crystal & space group & case & theory & remark & result \\
\hline
Hf3SSe5 & No. 146 & under biaxial strain of -0.5% in the (0001) plane & SCAN & - & hole eff. mass (directional harmonic avg.) 0.284 m_0 \\
La2ScAlO6 & C2/m & +1.5% biaxial strain in the (100) plane & DFT (PBEsol) & - & hole eff. mass (directional harmonic avg.) 1.504 m_0; strain energy Es 5.988 meV atom⁻¹; mean in-plane stress (negative in compression) 5.249 GPa \\
Al2Ga4P5As & No. 25 & - & DFT (PBEsol) & - & hole eff. mass (directional harmonic avg.) 0.233 m_0 \\
TaBiSr2O6 & No. 25 & - & rev-vdW-DF2 & doubtful & hole eff. mass (directional harmonic avg.) 1.146 m_0 \\
ordered AlP0.8As0.2 & No. 44 & -2% [100] uniaxial strain & DFT (PBEsol) & - & hole eff. mass (directional harmonic avg.) 0.416 m_0; strain energy Es 3.278 meV atom⁻¹; axial stress under uniaxial loading (tensile positive) -2.487 GPa \\
Al6PAs3Sb2 & No. 156 & under 6 GPa & optB88-vdW & - & hole eff. mass (directional harmonic avg.) 0.294 m_0 \\
GeSi4C5 & I-4 & on the lattice of SnSi4C5 & DFT (PBEsol) & - & hole eff. mass (directional harmonic avg.) 0.450 m_0 \\
AlGa5Sb6 & No. 156 & under 1.5 GPa & r2SCAN+rVV10 & - & hole eff. mass (directional harmonic avg.) 0.091 m_0 \\
Mo4S3Se4Te & Cm & +1.6% uniaxial strain along [010], other dimensions held & GFN1-xTB (tight binding) & - & hole eff. mass (directional harmonic avg.) 2.141 m_0 \\
MoSeTe & No. 187 & - & PBE+D3(BJ) & - & hole eff. mass (directional harmonic avg.) 0.797 m_0; shear modulus (VRH average) 40.95 GPa; E_Hill 97.01 GPa; elastic modulus C11 158.7 GPa; elastic modulus C12 33.92 GPa \\
AlB5N6 & No. 38 & under 4.5 GPa & rev-vdW-DF2 & doubtful & hole eff. mass (directional harmonic avg.) 1.138 m_0 \\
Hf3N2O3 & No. 63 & +2.25% [001] uniaxial strain & r2SCAN meta-GGA & - & hole eff. mass (directional harmonic avg.) 0.959 m_0; axial stress under uniaxial loading (tensile positive) 5.996 GPa \\
ScGaAl2N4 & Pm & +1.8% shear strain between [001] and [010] & DFT (PBE) & doubtful & hole eff. mass (directional harmonic avg.) 1.701 m_0 \\
Ba2YInSe5 & Cmc21 & +1.5% biaxial strain in the (001) plane & r2SCAN meta-GGA & - & hole eff. mass (directional harmonic avg.) 0.577 m_0; strain energy Es 2.451 meV atom⁻¹; mean in-plane stress (negative in compression) 0.903 GPa \\
Ti2ZrPb3O9 & No. 99 & under uniaxial strain of +1% in the [001] direction, other dimensions fixed & DFT-LDA & - & hole eff. mass (directional harmonic avg.) 0.484 m_0 \\
cesium magnesium fluoride & No. 221 & +1.5% [111] uniaxial strain & DFT (PBE) & - & hole eff. mass (directional harmonic avg.) 1.447 m_0; strain energy Es 1.158 meV atom⁻¹; axial stress under uniaxial loading (tensile positive) 1.595 GPa \\